Compound; Symmetry; Case; Method; Remark; Result
tetragonal barium titanate (110) covered by RbHoO₂(101̄1), lattice match 2; -; -; r2SCAN+rVV10 with HSE06 band edges; 4f levels left out; "valence offset (film less substrate) -0.0708 eV; conduction offset (film less substrate) 1.71 eV"
Ni3FeS4; P-43m; (110) surface; r2SCAN meta-GGA; -; work function 5.53 eV
bismuth triiodide (0001) with a RbPrSe₂(0001) overlayer; -; -; r2SCAN+rVV10; -; "work of separation 0.201 J/m²; shortest distance across 3.75 Å; interface dipole -1.75 eV"
WSi₂N₄/molybdenum diselenide heterobilayer; -; -; HSE06 with r2SCAN's spin-orbit shift; -; "calculated lower sheet's gap 1.79 eV; calculated upper sheet's gap 2.73 eV"
barium/zinc telluride (001) interface; -; -; r2SCAN meta-GGA; -; interface energy -4.39 J/m²
interface of germanium with SiGe (Ge fraction 0.78125) on Si(110); -; -; HSE06+SOC; -; "electron barrier from the first layer into the second -0.0224 eV; hole barrier from the first layer into the second 0.251 eV; calculated first layer's gap 0.173 eV; calculated second layer's gap 0.402 eV"
germanium(100) with a dysprosium chloride (001) overlayer; -; -; r2SCAN+rVV10; -; "work of separation 0.349 J/m²; shortest distance across 2.51 Å; interface dipole 0.400 eV"
t-HfO₂(101) covered by rhombohedral indium monoselenide (0001); -; -; r2SCAN+rVV10 with HSE06 band edges; -; "valence offset (film less substrate) 2.43 eV; conduction offset (film less substrate) -2.75 eV"
P2/c YTaO4(010) on Pmn21 Ag3PSe4(010); -; -; r2SCAN+rVV10 with HSE06 band edges; -; "valence offset (film less substrate) -2.64 eV; conduction offset (film less substrate) 1.66 eV"
Fddd RuAl2(111) on P63/mmc BN(0001); -; -; r2SCAN+rVV10; -; "work of separation 0.360 J/m²; shortest distance across 3.08 Å; interface dipole 0.839 eV"
P21/m V2O5(001) on Pmc21 AlGaN2(010) [wurtzite (10-10)]; -; -; r2SCAN+rVV10; -; "work of separation 0.528 J/m²; shortest distance across 1.95 Å; interface dipole 1.36 eV"
monoclinic bismuth vanadate (010) covered by RuIn₃(100); -; -; r2SCAN+rVV10 with HSE06 band edges; -; "valence offset (film less substrate) 2.40 eV; conduction offset (film less substrate) -0.175 eV"
rhombohedral Bi₂TeS₂; R3m; (112̄0) slab; r2SCAN+D4; -; surface energy 0.50 J/m2
ScAlN₂(110) [wurtzite (10-10)] with a palladium(110) overlayer; -; -; r2SCAN+rVV10; -; "shortest distance across 2.07 Å; interface dipole 1.22 eV"
lead(II) oxide/In2Se3-tet heterobilayer; -; -; r2SCAN+rVV10 with HSE06 band edges; -; electron barrier from the lower sheet into the upper 2.07 eV
magnesium selenide (100) covered by potassium oxide (111); -; -; r2SCAN+rVV10 with HSE06 band edges; -; "valence offset (film less substrate) 1.75 eV; conduction offset (film less substrate) 2.43 eV"
barium oxide (110) covered by molybdenum(110); -; -; r2SCAN+rVV10 with HSE06 band edges; -; electron barrier 0.127 eV
GaSr/silica; -; -; r2SCAN meta-GGA; a learned potential made the glass; "effective work function 2.86 eV; work function of the parted electrode 2.52 eV; unrelaxed work of separation 2.08 J/m²"
interface of In₀.₉₃₇₅Ga₀.₀₆₂₅As₀.₉₃₇₅Sb₀.₀₆₂₅ with In₀.₇₅Al₀.₁₂₅Ga₀.₁₂₅As₀.₈₁₂₅Sb₀.₁₈₇₅ on InAs(001); -; -; HSE06+SOC; -; "electron barrier from the first layer into the second 0.226 eV; hole barrier from the first layer into the second -0.0554 eV; calculated first layer's gap 0.202 eV; calculated second layer's gap 0.372 eV"
interface of gallium nitride with AlGaN (Al fraction 0.125) on GaN(0001); -; -; HSE06+SOC; -; "electron barrier from the first layer into the second 0.155 eV; calculated first layer's gap 3.22 eV; calculated second layer's gap 3.47 eV"
I41md NbP(001) on P42/nmc HfO2(001); -; -; r2SCAN+rVV10; -; "shortest distance across 2.05 Å; interface dipole -0.000949 eV"
NaTa0.75Sb0.25O3/Ba0.5Sr0.5TiO3 on Sr0.5Pb0.5TiO3(001); -; -; a dielectric-dependent hybrid+SOC; this method failed a lab check: barrier for electrons; electron barrier from the first layer into the second -0.641 eV
trigonal silica(101̄0) with a thallium bromide (110) overlayer; -; -; r2SCAN+rVV10; -; shortest distance across 2.24 Å
magnesium iodide/bismuth oxyiodide heterobilayer; -; -; HSE06 with r2SCAN's spin-orbit shift; -; "calculated lower sheet's gap 2.01 eV; calculated upper sheet's gap 4.25 eV"
Pnma Ir2Si(010) on P63/mmc Ru(10-10); -; -; r2SCAN+rVV10; -; "work of separation 5.14 J/m²; shortest distance across 2.25 Å; contact potential 0.269 eV"
t-ZrO₂(100) with a RbO(011) overlayer; -; -; r2SCAN+rVV10; -; "work of separation 0.675 J/m²; shortest distance across 2.10 Å; interface dipole -3.04 eV"
film of aluminum(100) on tetragonal germanium dioxide (100), lattice match 2; -; -; r2SCAN+rVV10 with HSE06 band edges; this method failed a lab check: a barrier's change between two metals on one substrate; "electron barrier -0.121 eV; hole barrier 3.87 eV"
strontium sulfide (100) with a zinc selenide (110) overlayer; -; -; r2SCAN+rVV10; -; "work of separation 0.324 J/m²; shortest distance across 2.35 Å; interface dipole 0.799 eV"
Fm-3m Cu(111) on Fm-3m TiC(100); -; -; r2SCAN+rVV10; -; "work of separation 2.54 J/m²; shortest distance across 2.13 Å; contact potential 0.296 eV"
copper(I) sulfide (100) with an aluminum arsenide (110) overlayer; -; -; r2SCAN+rVV10; -; "work of separation 0.754 J/m²; shortest distance across 2.33 Å; interface dipole -0.0884 eV"
Zn8TeSe7; P-4m2; (112) surface; r2SCAN meta-GGA; -; surface energy 0.68 J/m2
germanium difluoride (011) with a boron oxide (011̄1) overlayer; -; -; r2SCAN+rVV10; -; "work of separation 0.261 J/m²; shortest distance across 1.40 Å; interface dipole 0.320 eV"